crystal  space group  system  method  remark  result
hafnium dioxide  #29  Si–Zr defect pair (Si(Hf)–Zr(Hf)), charge +1, spin 1/2, about C1 symmetry, nucleus: Hf with 7 O at 2.05 to 2.32 Å, 3.54 Å from the atom with the most spin  HSE06  the electron may be partly the host's own  Voronoi atomic spin population ρ -0.002 electrons; atomic d spin population ρ_d (PAW sphere) -0.002 electrons
4H-carborundum  #186  Ag incorporated on the Si sublattice, 4H polytype, charge -2, spin 1/2, on the hexagonal site of Si, about C1 symmetry, nucleus: Si with 4 C at 1.84 to 1.90 Å, 1.84 Å from the atom with the most spin  r²SCAN on HSE06 geometries  -  Voronoi atomic spin population ρ 0.013 electrons
elemental silicon  -  Te–O defect pair (Te(Si)–O(i)), charge +1, spin 1/2, about Cs symmetry, nucleus: Si with 3 Si at 2.32 to 2.35 Å and 1 Te at 2.68 Å, with the most spin, mean of 2 alike  r²SCAN on HSE06 geometries  probably depends on the cell's size  Voronoi atomic spin population ρ 0.124 electrons